Simulation summary

Crystal & Case & Functional & Remark & Vacancy-assisted diffusion activation energy measured from the W self-diffusion value (difference of migration barriers, less the binding to the vacancy) [eV] \\
\hline
Be substituting for W in amorphous W36Si14N50 & mean over sites & PBEsol on r²SCAN geometries & not checked against measurements; a learned potential made the glass; some hops don't start from their lowest state; some hops differ from the host atom's; other atoms move most in some hops; sites were chosen for an easy hop of the host's atom & -0.84 \\